Formula, Symmetry, Functional, Result
NaLa5Se8, I-4, r2SCAN+rVV10, m* of holes parallel to the (001) plane 0.82 m₀; hole effective mass along c 4.2 m₀
RbAg2VS4, Ama2, r2SCAN+rVV10, hole effective mass along c 0.60 m₀; effective mass of holes in the b direction 7.4 m₀; hole effective mass along the a axis 15 m₀
ScTaRh2Sb2, Pmn21, DFT (r2SCAN), hole effective mass along the a axis 0.36 m₀; hole effective mass along c 0.66 m₀
C8H10Cu2I3NO2, P-1, r2SCAN+rVV10, hole effective mass along the a axis 1.2 m₀; hole effective mass at 2° from the normal to the ab plane 46 m₀
RbNa2SbBr6, R3, r2SCAN+rVV10, m* of holes parallel to the (001) plane 9.1 m₀; hole effective mass along c 13 m₀
HgZnSe2, Cm, r2SCAN+rVV10, effective mass of holes in the b direction 0.20 m₀; hole effective mass at 23° from the normal to the ab plane 0.76 m₀; hole effective mass along a direction 3° from [10−1] 2.3 m₀
CsBi2Cl7, Cmmm, r2SCAN+rVV10, hole effective mass along c 0.41 m₀; hole effective mass along the a axis 0.61 m₀; effective mass of holes in the b direction 0.69 m₀
LiInMo2O8, C2/c, DFT (r2SCAN), effective mass of holes at 7° to the c-axis 2.7 m₀; hole effective mass mh* at 7° from the (100) normal 5.1 m₀; effective mass of holes in the b direction 5.5 m₀
Rb2PbP4O12, I-4, DFT (r2SCAN), m* of holes parallel to the (001) plane 2.0 m₀; hole effective mass along c 1.5 m₀
Rb2HfSb2O6, C2/m, r2SCAN+rVV10, hole effective mass along a direction 12° from [101] 1.2 m₀; hole effective mass along a direction 7° from [10−1] 1.3 m₀; effective mass of holes in the b direction 1.5 m₀
Sc3RhS6, R-3, DFT (r2SCAN), m* of holes parallel to the (001) plane 1.1 m₀; hole effective mass along c 0.93 m₀
C2H9Cl2NNiO4, P21, r2SCAN+U+rVV10, hole effective mass perpendicular to the ab plane 3.1 m₀; effective mass of holes in the b direction 4.7 m₀; hole effective mass along the a axis 14 m₀
MgAl4S7, Pmn21, DFT (r2SCAN), hole effective mass along c 0.83 m₀; hole effective mass along the a axis 7.4 m₀; effective mass of holes in the b direction 30 m₀
CH7ClCuN2O6, Pnma, r2SCAN+rVV10, effective mass of holes in the b direction 3.8 m₀; hole effective mass along the a axis 19 m₀
Sr2V3O9, Cc, r2SCAN+U, hole effective mass along a direction 5° from [10−1] 32 m₀
skippenite (Bi2TeSe2), -, r2SCAN+rVV10, m* of holes parallel to the (001) plane 0.42 m₀; hole effective mass along c 1.9 m₀
CsKNi(CN)4, C2/c, DFT (r2SCAN), hole effective mass mh* at 12° from the (100) normal 4.6 m₀
MgPSe2S, C2/m, r2SCAN+rVV10, effective mass of holes in the b direction 0.63 m₀; hole effective mass mh* at 4° from the (100) normal 0.83 m₀; effective mass of holes at 4° to the c-axis 3.4 m₀
PbYbF5, C2/c, DFT (r2SCAN), hole effective mass along a direction 4° from [101] 45 m₀; hole effective mass along a direction 12° from [10−1] 48 m₀
C13H11ClN2OPt, P-1, r2SCAN+rVV10, hole effective mass mh* at 7° from the (100) normal 6.3 m₀; effective mass of holes at 3° to the c-axis 7.3 m₀; effective mass of holes at 3° to the ac-plane normal 24 m₀
Si(SeO3)2, P21/c, DFT (r2SCAN), effective mass of holes in the b direction 3.1 m₀; hole effective mass at 9° from the normal to the ab plane 7.6 m₀; hole effective mass at 9° from the a axis 9.2 m₀
CsHgAuSe2, Cmme, r2SCAN+rVV10, effective mass of holes in the b direction 0.43 m₀; hole effective mass along c 0.86 m₀; hole effective mass along the a axis 0.94 m₀
ordered Sn0.75Ge0.25S, Pm, r2SCAN+rVV10, effective mass of holes in the b direction 0.31 m₀; hole effective mass at 7° from the a axis 0.48 m₀; hole effective mass at 7° from the normal to the ab plane 2.7 m₀
Rb3K2ReO6, C2/m, DFT (r2SCAN), mh* along [101] 4.9 m₀; mh* along [10−1] 12 m₀; effective mass of holes in the b direction 39 m₀